DFT results

According to HSE06, As on N's site next to Mn on Ga's site in wurtzite GaN [P63mc] (charge 0, spin 2, about C3v symmetry, nucleus: Ga with 4 N at 1.94 to 2.01 Å, 4.55 Å from the atom with the most spin) (remark: the isotropic part lacks core polarization) has a gallium-69 hyperfine parameter along the principal axis of weakest coupling of 5.50 MHz, a gallium-69 hyperfine parameter along the principal axis of second-strongest coupling of 5.50 MHz and a ⁶⁹Ga principal hyperfine coupling constant (largest in magnitude) of 6.61 MHz.